Calculated properties

Within HISS, a Si vacancy near the interface of nitrided SiO2 on Si(110) (site with 4 bonded Si neighbours, 2.7 Å into Si from interface 1) (remark: one site in one model; one charge is only metastable; the defect moves or rebonds away from this site; includes a wider rearrangement of the stack; its rebonding leaves an atom further out short of a bond; the same calculation in HSE06 missed its lab check) is found to have a thermodynamic transition level ε(0/-1) relative to the Si valence band maximum of 1.70 eV.